Computed values

formula & space group & system & functional & remark & result & experiment \\
\hline
V3TaCN & Imm2 & using the TaMo3CN cell parameters & r2SCAN+SOC & - & electronic DOS in a window of about ±0.2 eV centered on the Fermi energy 0.918 states/eV per atom & - \\
NbScP2 & R3m & - & optB88-vdW & - & electronic DOS in a window of about ±0.2 eV centered on the Fermi energy 0.087 states/eV per atom & - \\
Al3NiIr2Ti3 & P-62m & - & LDA & - & electronic DOS in a window of about ±0.2 eV centered on the Fermi energy 0.418 states/eV per atom & - \\
AlB2-type niobium diboride & P6/mmm & applied [11-20]–[0001] shear of +3.6% & r2SCAN & - & electronic DOS in a window of about ±0.2 eV centered on the Fermi energy 0.327 states/eV per atom; average electron speed at the Fermi level 8.508 10⁵ m/s; E_strained − E_unstrained 8.736 meV atom⁻¹; shearing stress (τ) 8.250 GPa & - \\
ZrCuGaAl & Pmmm & - & PBEsol & - & electronic DOS in a window of about ±0.2 eV centered on the Fermi energy 0.369 states/eV per atom; average electron speed at the Fermi level 5.650 10⁵ m/s; arithmetic mean of the Voigt and Reuss shear moduli 75.18 GPa; E_VRH 187.4 GPa; direction-averaged ωp 4.819 eV; bulk resistivity × MFP, directional mean 14.48 10⁻¹⁶ Ω m² & - \\
Al5NiSc3 & P-62m & - & r2SCAN-L & - & electronic DOS in a window of about ±0.2 eV centered on the Fermi energy 0.340 states/eV per atom & - \\
GeSn6C & P3m1 & - & v2-sregTM & - & electronic DOS in a window of about ±0.2 eV centered on the Fermi energy 0.331 states/eV per atom & - \\
Nb3Cu & Cmmm & on the lattice of Nb3Pd & HSE06 & - & electronic DOS in a window of about ±0.2 eV centered on the Fermi energy 0.699 states/eV per atom; average electron speed at the Fermi level 4.646 10⁵ m/s & - \\
ScZrZn6 & P-6m2 & - & PBEsol & - & electronic DOS in a window of about ±0.2 eV centered on the Fermi energy 0.389 states/eV per atom; arithmetic mean of the Voigt and Reuss shear moduli 28.64 GPa; E_VRH 78.60 GPa; elastic constant C11 129.1 GPa; elastic constant C12 107.8 GPa; elastic constant C13 62.18 GPa & - \\
ordered AlSb0.5As0.5 & P4/mmm & - & HSE06 & - & electronic DOS in a window of about ±0.2 eV centered on the Fermi energy 0.385 states/eV per atom; average electron speed at the Fermi level 7.583 10⁵ m/s & - \\
AuPdSc2 & Fm-3m & - & HSE06 & - & electronic DOS in a window of about ±0.2 eV centered on the Fermi energy 0.528 states/eV per atom; average electron speed at the Fermi level 7.274 10⁵ m/s & - \\
CoMnTe & F-43m & -1.5% axial strain in the [111] direction & PBEsol & - & electronic DOS in a window of about ±0.2 eV centered on the Fermi energy 0.410 states/eV per atom; average electron speed at the Fermi level 4.701 10⁵ m/s; spin polarisation near the Fermi level 100 %; largest atomic spin magnetic moment 3.429 μB; E_strained − E_unstrained 1.656 meV atom⁻¹; uniaxial normal stress (compression negative) -2.244 GPa & - \\
NiSi & P63/mmc & - & LDA & - & electronic DOS in a window of about ±0.2 eV centered on the Fermi energy 0.481 states/eV per atom; average electron speed at the Fermi level 7.080 10⁵ m/s & - \\
Ag5Hf & P4/mmm & +2% equibiaxial strain in (001) & PBEsol+SOC & - & electronic DOS in a window of about ±0.2 eV centered on the Fermi energy 0.578 states/eV per atom & - \\
CuIr2ScB2 & Cmmm & - & HSE06 & - & electronic DOS in a window of about ±0.2 eV centered on the Fermi energy 0.324 states/eV per atom & - \\
ordered Cd0.5Zn0.5O & I41/amd & - & LDA & - & electronic DOS in a window of about ±0.2 eV centered on the Fermi energy 0.139 states/eV per atom & - \\
SnZnSSe & R-3m & - & HSE03 & - & electronic DOS in a window of about ±0.2 eV centered on the Fermi energy 0.047 states/eV per atom & - \\
CuTa & Cmmm & using the TaAl cell parameters & r2SCAN & - & electronic DOS in a window of about ±0.2 eV centered on the Fermi energy 0.849 states/eV per atom; average electron speed at the Fermi level 5.242 10⁵ m/s; direction-averaged ωp 6.627 eV; bulk resistivity × MFP, directional mean 6.817 10⁻¹⁶ Ω m² & - \\
IrPtNiSi3 & R3m & - & r2SCAN & - & electronic DOS in a window of about ±0.2 eV centered on the Fermi energy 0.465 states/eV per atom & - \\
Al2GaIr & Cmcm & - & HISS & - & electronic DOS in a window of about ±0.2 eV centered on the Fermi energy 0.128 states/eV per atom & - \\
Ti2PdAg & Fm-3m & - & PBEsol & - & electronic DOS in a window of about ±0.2 eV centered on the Fermi energy 1.533 states/eV per atom; average electron speed at the Fermi level 2.405 10⁵ m/s; spin polarisation near the Fermi level 13.98 %; largest atomic spin magnetic moment 0.302 μB & - \\
SnZrScC & P-3m1 & - & r2SCAN-L & - & electronic DOS in a window of about ±0.2 eV centered on the Fermi energy 0.447 states/eV per atom & - \\
MoZrS4 & Pm & - & HSE06+D3(BJ) & - & electronic DOS in a window of about ±0.2 eV centered on the Fermi energy 0.185 states/eV per atom; arithmetic mean of the Voigt and Reuss shear moduli 26.17 GPa; E_VRH 68.15 GPa; Poisson's ratio from the Hill-averaged bulk and shear moduli 0.302 & - \\
SnSi2 & Imma & - & revTPSS & - & electronic DOS in a window of about ±0.2 eV centered on the Fermi energy 0.117 states/eV per atom & - \\
Ag2Te2Se & C2/m & applied [100]–[010] shear of +3.6% & PBEsol+SOC & - & electronic DOS in a window of about ±0.2 eV centered on the Fermi energy 0.522 states/eV per atom & - \\
B2 NiAl & Pm-3m & +6.75% shear strain between [001] and [110] & WC & - & electronic DOS in a window of about ±0.2 eV centered on the Fermi energy 0.411 states/eV per atom; average electron speed at the Fermi level 7.121 10⁵ m/s & - \\
Al3Ag & P4/nmm & - & MS2 & doubtful: the k-mesh, or the interpolation on it, may be too coarse & electronic DOS in a window of about ±0.2 eV centered on the Fermi energy 0.305 states/eV per atom & - \\
Ti6MoSn & Pm-3 & - & HSE06 & - & electronic DOS in a window of about ±0.2 eV centered on the Fermi energy 1.044 states/eV per atom & - \\
ZrAuIn2 & P4/mmm & - & WC & - & electronic DOS in a window of about ±0.2 eV centered on the Fermi energy 0.413 states/eV per atom; average electron speed at the Fermi level 5.796 10⁵ m/s & - \\
IrRu4Ti3 & R-3m & - & rev-vdW-DF2 & - & electronic DOS in a window of about ±0.2 eV centered on the Fermi energy 0.813 states/eV per atom & - \\
yttrium nickelate & R-3c & using the LaNiO3 cell parameters & PBEsol+SOC & - & electronic DOS in a window of about ±0.2 eV centered on the Fermi energy 0.342 states/eV per atom; largest atomic spin magnetic moment 0.485 μB; largest magnitude of the atomic orbital moment μL 0.045 μB & unstrained YNiO3 (phase not stated): ordered moment 1.4 μB (for Ni, Ni2+ site, expanded octahedra, neutron diffraction) \\
CuRu2Nb3 & P4/mmm & - & rev-vdW-DF2 & - & electronic DOS in a window of about ±0.2 eV centered on the Fermi energy 0.974 states/eV per atom & - \\